DFT results

r2SCAN+rVV10 run on freestanding (-111)-oriented monoclinic HfO2 (P21/c) thin film with a thickness of 6 cation layers, bare, doped with 1 Ta for Hf and 1 N for O per 44 Å² cell, dopants in the second cation layer (remark: not checked against measurements) finished: average effective coordination number (ECN) of tantalum atoms = 6.8, average Ta bond length = 2.064 angstrom, average q_Bader(Ta) = 2.92 e, mean number of cations bound to N = 4, average N bond length = 2.120 angstrom, average q_Bader(N) = -1.63 e